DFT results

- GeSi3O8 in P2/m, F substituting for O (site 3 of 4), 1 in 32: r2SCAN meta-GGA theoretical widest gap near the Fermi level 3.905 eV, theoretical gap between filled and empty levels 0.000 eV
- 2H-MoS2 in P63/mmc, W_Mo center, 1 in every 8 substituted: HSEsol (remark: doubtful: the step to a band edge, which was taken from another method's bands, may not hold here) theoretical widest gap near the Fermi level 1.328 eV, theoretical gap between filled and empty levels 1.328 eV